{"compound": "cubic diamond (C)", "system": "(110) surface, 13.8 Å layer with hydrogen surface passivation", "method": "r²SCAN", "slab thickness between the outermost non-H nuclei [Å]": 12.55, "shortest distance between non-H atoms [Å]": 1.522}